Calculated properties

Formula, System, Method, Remark, Adsorbate binding energy Eb (more negative = stronger binding) [eV]
hexafluoroacetylacetone (enol) adsorbed on α-cristobalite SiO2(101) with 4.9 Si-CH3 per nm², "coverage 0.61 per nm², intact", RPBE-D3//r²SCAN+rVV10, not checked against measurements, -0.38
TaCl5(ads) on surface-fluorinated monoclinic-phase HfO2(-111) with 18.3 F per 100 Å², "coverage 0.76 per nm², intact", rev-vdW-DF2//r²SCAN+rVV10, "not checked against measurements; partly dissociated, with a bond stretched by over 18%; the surface is metastable, as it has a lower form; a bond of the surface opens", -1.01
"SiMe3Cl adsorbed on hydroxylated α-Al2O3(0001), with 15.3 bridging OH per nm²", "coverage 0.73 per nm², intact", HSE06-D3//r²SCAN+rVV10, not checked against measurements, -0.64
"pyridine adsorbed on Si(100)-(2×1), with one F on each dimer atom", "coverage 0.85 per nm², intact", rev-vdW-DF2//r²SCAN+rVV10, "not checked against measurements; at best metastable, as a reacted form is lower in r2SCAN+rVV10", -0.61